Simulation summary

Calculations on rhombohedral BaRuPb2O6 [R-3, rhombohedral] with r2SCAN meta-GGA (remark: without LO-TO splitting) yield a highest zone-center phonon of 654 cm-1.
With PET-OMAD-S (machine-learned potential), we obtain for NbMoN [P4/nmm] (remark: without LO-TO splitting) a highest zone-center phonon of 594 cm-1.
With HSE06 hybrid DFT, we obtain for monoclinic gadolinium tantalate [P2/c, monoclinic] ((001) in-plane biaxial strain of -1%) (remark: without LO-TO splitting) a highest zone-center phonon of 828 cm-1.
With rVV10, we obtain for orthorhombic Ta2NbVS8 [Pmm2, orthorhombic] (remark: without LO-TO splitting) a highest zone-center phonon of 382 cm-1.
Calculations on tetragonal Ba2CuAuO4 [P4/mmm, tetragonal] ((100) in-plane biaxial strain of -2%) with DFT (PBEsol) (remark: without LO-TO splitting) yield a highest zone-center phonon of 643 cm-1.
With MACE-MPA-0 (machine-learned potential), we obtain for Y2Mn2CoCuGe4 [C222] (remark: without LO-TO splitting) a highest zone-center phonon of 252 cm-1.
Calculations on YScIn2N4 [C2/m] (+2.4% biaxial strain in the (001) plane) with DFT (PBEsol) (remark: without LO-TO splitting) yield a highest zone-center phonon of 584 cm-1.
With r2SCAN meta-GGA, we obtain for monoclinic Sr2AgAuO4 [C2/m, monoclinic] ((100) in-plane biaxial strain of -0.5%) (remark: without LO-TO splitting) a highest zone-center phonon of 553 cm-1.